crystal & system & functional & remark & infrared intensity (per cell, summed over both in-plane directions) [km/mol] \\
\hline
α-cristobalite SiO2(101) with 4.9 single silanols per nm² & band of the symmetric C-H stretch of CH2 bonded to C and N (mixed with the symmetric C-H stretch of CH3 bonded to C; 2 modes per cell) at the reacting site after the step O-SiMe3* + SiH2(NEt2)2 → O-SiH2(NEt2)* + SiMe3(NEt2) (earlier: SiMe3(NMe2) binds at O-H and loses NMe2 as HNMe2), 1.6 nm² cell & PBEsol & not checked against measurements; the product may have lower forms; rough, from few k-points & 35 \\